Computed values

According to MACE-MPA-0 (machine-learned potential), CaGeSe2O8 (space group R-3m) has an elastic constant C11 of 63.09 GPa, an elastic constant C12 of 23.75 GPa, an elastic constant C13 of 26.53 GPa, an elastic constant C33 of 166.4 GPa and an elastic constant C44 of -78.77 GPa. At the r²SCAN+D3(BJ) level, monoclinic Ta2WSnS8 (space group Cm, monoclinic) (under 4 GPa) shows a lattice constant a of 23.94 Å, a lattice constant b of 3.321 Å, a lattice constant c of 5.762 Å, a density of 6.875 g/cm³, a mean distance to the nearest neighbour of 2.441 Å and a shortest distance from Ta to its first shell of neighbours of 2.432 Å.